When Cl at the Σ9 (111)/(-1-15) asymmetric [1-10] tilt boundary of an fcc Cu bicrystal (one Cu atom replaced by solute per 1.00 nm² of GB, 0.6 Å from the boundary plane) is calculated with r2SCAN (remark: this method missed its lab check), the energy of the segregated solute minus that of the solute on a substitutional site in bulk Cu is -0.66 eV.